Simulation summary

compound & space group & functional & absorption of a small sphere in water (400 to 700 nm) [μm²/μm³] & absorption of a small sphere in water (700 to 1350 nm) [μm²/μm³] \\
\hline
LaHf2Ir2 & I4/mmm & r2SCAN & 15 & 6.0 \\
ordered VW1.5Mo0.5 & C2/m & r2SCAN & 11 & 4.1 \\
Y3Pd2PtIn3 & P-62m & r2SCAN & 17 & 6.8 \\
Hf2ZrGe & Cmcm & r2SCAN & 15 & 4.4 \\
AcPtSn2 & Cmcm & r2SCAN & 16 & 6.9 \\
Rh2PdSn4 & R-3m & r2SCAN & 15 & 6.8 \\
MnN & F-43m & r2SCAN & 22 & 6.9 \\
Ni4AuZn5 & P4/mmm & r2SCAN & 23 & 4.9 \\
Ca2Pt4Ga3Si & P-4m2 & r2SCAN & 25 & 3.9 \\
Cu3Au4 & C2/m & r2SCAN & 29 & 2.0 \\
Sc3Pt2Ga3 & P-62m & r2SCAN & 18 & 3.6 \\
Zr2CuZn3 & P6_3/mmc & r2SCAN & 20 & 4.8 \\
BaPdBi & P-6m2 & r2SCAN+rVV10 & 24 & 8.3 \\
LaNi3Ga2 & P6/mmm & r2SCAN & 17 & 4.4 \\
YNi4Cu8 & I4/mmm & r2SCAN & 16 & 5.1 \\
PuGe3 & Pm-3m & r2SCAN & 10 & 2.5 \\
SnNb3S6 & P6_3/mcm & r2SCAN & 8.0 & 1.3 \\
FeNiRh2 & P4/mmm & r2SCAN & 9.6 & 3.2 \\
YAg2Sn2 & I4/mmm & r2SCAN & 17 & 6.0 \\
Mg3CoRh2Sn3 & P-62m & r2SCAN & 18 & 4.8 \\
La8Ag2In & C2/m & r2SCAN & 19 & 4.1 \\
Mg3Ag5 & Cmmm & r2SCAN & 19 & 1.1 \\
Y4N3 & Pm-3m & r2SCAN & 20 & 14 \\
LaRu3Si2 & P6/mmm & r2SCAN & 12 & 5.2 \\